| Formula | Space group | System | expt. | Method | Remark | Result |
|---|---|---|---|---|---|---|
| Ba₂Au₃ | Cmcm, orthorhombic | - | - | SG4 | doubtful: it includes the strain energy of another functional's geometry | heat of formation -0.60 eV/atom |
| Mg5Rh2Pt | Pbam | neutral Rh-on-Pt antisite, 32-atom cell | - | HISS | - | average DOS within approximately ±0.4 eV of the Fermi level 0.276 states/eV per atom |
| Na₃CuHg₂Ge₂S₈ | C2, monoclinic | - | - | PET-MAD-S 1.6 (machine-learned potential) | - | bulk modulus B0 46 GPa |
| CdZn₃STe₃ | Amm2, orthorhombic | - | - | r2SCAN | - | heat of formation -0.63 eV/atom |
| Hf₃Mo₂Pd | Cmmm, orthorhombic | (010) surface plane, 13.7 Å thick film | - | HISS | - | theoretical electronic band gap 0.00 eV |
| GdAu₂Si₂ | P4/nmm, tetragonal | neutral silicon-on-gold antisite (4-fold site), 30-site supercell | - | r2SCAN | - | average DOS within approximately ±0.4 eV of the Fermi level 0.280 states/eV per atom; spin polarization near the Fermi level -7.19 %; total spin moment ms of the cell 42.39 Bohr magnetons; largest on-site spin moment 6.802 Bohr magnetons |
| NiMoO₄ | Cmcm, orthorhombic | (110) surface plane, 9.4 Å thick film | bulk NiMoO4 (C2/m): band gap = 2.0 eV | HISS | - | theoretical electronic band gap 3.89 eV |
| CsRb3Au4O4 | Imm2 | - | - | LDA | doubtful: it includes the strain energy of another functional's geometry | energy relative to the composition-weighted average of RbAuO and CsAuO in their I4/mmm forms 4.874 meV per atom |
| InAl₂N₃ | Cc, monoclinic | - | - | HSE06 | - | theoretical electronic band gap 3.26 eV |
| GaAl₃P₃Sb | R3m, rhombohedral | arsenic-on-phosphorus substitution, 16.7% As substitution | - | LDA | - | theoretical largest spacing between adjacent energy levels near the Fermi level 0.487 eV; theoretical HOMO-LUMO energy gap ΔEHL 0.487 eV |
| SrCa₂Ga₂ | P4/mbm, tetragonal | neutral calcium-on-strontium antisite, 30-site supercell | - | r2SCAN | - | mean radial shift ⟨Δr⟩ of the defect's first neighbours (negative if inward) -0.040 Å; largest atomic shift in the host crystal 0.051 Å |
| AgCu₂BiF₈ | I422, tetragonal | neutral vacancy on the fluorine sublattice, 24-site supercell | - | r2SCAN | - | theoretical largest spacing between adjacent energy levels near the Fermi level 1.704 eV; theoretical HOMO-LUMO energy gap ΔEHL 0.000 eV |
| Zr₅Si₃N | P6₃/mcm, hexagonal | antimony-on-silicon substitution, 1 of 12 replaced | - | PBEsol | - | average DOS within approximately ±0.4 eV of the Fermi level 0.426 states/eV per atom |
| Ni₄Ga₃Ge | R3, rhombohedral | neutral interstitial nitrogen, 32-atom supercell, referenced to the pure elements | - | HSE06 | doubtful: it includes the strain energy of another functional's geometry | defect formation energy 3.33 eV |
| LaRhGe | I4₁md, tetragonal | - | - | PET-OMAD-S (machine-learned potential) | doubtful: it relaxed to a cell whose proportions differ from the given one's by over 8% | heat of formation -0.89 eV/atom |
| Mo₅Sb₄ | I4/m, tetragonal | - | - | HSE06 | - | average DOS within approximately ±0.4 eV of the Fermi level 0.424 states/eV per atom |
| Ba₂YZrO₆ | C2/m, monoclinic | neutral zirconium-on-barium antisite, 30-site supercell | - | r2SCAN | - | average DOS within approximately ±0.4 eV of the Fermi level 0.578 states/eV per atom |
| MnP-type PdSi | Pnma | (110) surface, 4.4 Å film | - | rev-vdW-DF2 | - | WF 4.87 eV |
| GeBi₂Te₄ | R3̄m, rhombohedral | mercury-on-bismuth substitution, 7.14% Hg substitution | undoped GeBi2Te4 (R-3m): band gap = 0.23 eV | rVV10 | - | theoretical largest spacing between adjacent energy levels near the Fermi level 0.643 eV; theoretical HOMO-LUMO energy gap ΔEHL 0.000 eV |
| NiRu₂Cu₂Al₅ | Cm, monoclinic | - | - | PET-OMat-S (machine-learned potential) | - | Voigt–Reuss–Hill shear modulus 57.20 GPa; Young's modulus (Voigt–Reuss–Hill average) 150.5 GPa; maximum zone-centre vibrational frequency of the computational cell 373.4 1/cm; Voigt-Reuss-Hill Poisson ratio ν_VRH 0.316; vL (polycrystal) 5.917 km s⁻¹; S-wave velocity of the polycrystalline material 3.072 km s⁻¹ |
| Ge2O3 | R-3 | sheet, 1 layer | - | HSE06 | doubtful: it includes the strain energy of another functional's geometry | heat of formation -1.51 eV/atom |
| ZrTaCo4 | F-43m | - | - | r2SCAN | - | average DOS within approximately ±0.4 eV of the Fermi level 1.047 states/eV per atom; spin polarization near the Fermi level 4.66 %; largest on-site spin moment 1.432 Bohr magnetons |
| K3Na3Bi2 | Cm | - | - | PET-OMat-S (machine-learned potential) | - | volume per atom 38.9 Å³/atom |
| Hf₂Sn₂PtSe₁₀ | Cm, monoclinic | 2D form, 2-layer stack | - | r²SCAN+rVV10 | - | EA 4.94 eV |